First-principles data

Al2NP (11-20) (R3m, no. 160), 6.9 Å thick film by HSE06+D3(BJ) -> ionization energy 5.7 eV